First-principles data

Calculations on a V_O–Cl pair near the amorphous HfO2/1L WS2 heterointerface (at a depth of 1.1 Å in amorphous HfO2 from interface 1) with HSE06+D3(BJ) (remark: one site in one model; the defect moves or rebonds away from this site; a lower structure may be missing; not checked against measurements) yield a binding energy (positive if bound) relative to a free Cl atom (Fermi level at the VBM of monolayer WS2) of 1.69 eV, a binding energy (positive if bound) relative to a free Cl atom (Fermi level at mid-gap of monolayer WS2) of 2.73 eV and a binding energy (positive if bound) relative to a free Cl atom (Fermi level at the CBM of monolayer WS2) of 3.76 eV.